{"compound": "Os2Mo2N", "space_group": "R-3m", "method": "vdW-DF-cx", "volume [Å³/atom]": 12.6}
{"compound": "ordered Hg0.5Cd1.5InAsS2", "space_group": "Pm", "method": "HSE", "volume [Å³/atom]": 26.6}
{"compound": "Be10Mn4SrAs10", "space_group": "C2/m", "method": "r²SCAN", "volume [Å³/atom]": 16.4}
{"compound": "Ti2Mg6ScLiC", "space_group": "P3m1", "method": "r²SCAN", "volume [Å³/atom]": 19.8}
{"compound": "In2GeSe4", "space_group": "P63mc", "method": "r2SCAN+rVV10", "volume [Å³/atom]": 24.6}
{"compound": "CoReN2", "space_group": "P63/mmc", "method": "r²SCAN", "volume [Å³/atom]": 9.6}
{"compound": "LiCaBr3Cl2", "space_group": "Pnma", "method": "HSEsol", "volume [Å³/atom]": 27.5}
{"compound": "Mo2WSb4AsTe2", "space_group": "I4/mmm", "method": "r2SCAN+rVV10", "volume [Å³/atom]": 21.5}
{"compound": "Li2Mg12ScAlO16", "space_group": "R-3m", "method": "r²SCAN", "volume [Å³/atom]": 9.3}
{"compound": "NiSiTe", "space_group": "Pbca", "method": "r²SCAN", "volume [Å³/atom]": 17.8}
{"compound": "NaCuGe2Te3", "space_group": "P63mc", "method": "HSEsol", "volume [Å³/atom]": 25.3}
{"compound": "Mn6Al5Si6", "space_group": "I4/mmm", "method": "r2SCAN+rVV10", "volume [Å³/atom]": 11.8}